CrP4O12 in P-1; r2SCAN+U; fully spin-polarised energy range at the top of the valence band 0.59 eV; spin splitting between the conduction band edges 0.73 eV
Nd12C6I17 in C2/c; r2SCAN+rVV10; fully spin-polarised energy range at the top of the valence band 0.25 eV; spin splitting between the conduction band edges 0.44 eV
orthorhombic perovskite CuSeO3; r2SCAN; fully spin-polarised energy range at the top of the valence band 0.19 eV; spin splitting between the conduction band edges 3.17 eV
Co3O2(BO3) in Pbam; r2SCAN+U; fully spin-polarised energy range at the top of the valence band 0.23 eV; spin splitting between the conduction band edges 0.19 eV